In solute at the Σ3 (111)[1-10] STGB in fcc Cu, 1 solute atom per 0.66 nm²
functional: RPBE
remark: the same calculation in r2SCAN missed its lab check
E_seg,min (from a bulk Cu substitutional site, negative if bound): 0.01 eV